First-principles data

Compound; Space group; Functional; Calculated smallest direct gap [eV]
HfB2O5; P21/c; HSE06 hybrid DFT; 6.43